{"compound": "HfAuCuIn", "space_group": "No. 216", "method": "WC", "remark": "doubtful: it includes the strain energy of another functional's geometry", "ΔH_f [eV per atom]": -0.31}
{"compound": "Al2B2P3N", "space_group": "P3m1", "method": "OFR2", "ΔH_f [eV per atom]": -0.53}
{"compound": "YIr2Ge2", "space_group": "P4/nmm", "method": "HSE06", "ΔH_f [eV per atom]": -0.92}
{"compound": "BaBi2", "space_group": "Fd-3m", "method": "BEEF-vdW", "ΔH_f [eV per atom]": -0.55}